DFT results

compound & space group & functional & theoretical minimum vertical gap between the valence and conduction bands [eV] \\
\hline
Li2FeV(PO4)2F2 & P-1 & HSE06 & 2.81 \\
C3H5CuN4S & P2_1/c & r2SCAN+rVV10 & 2.59 \\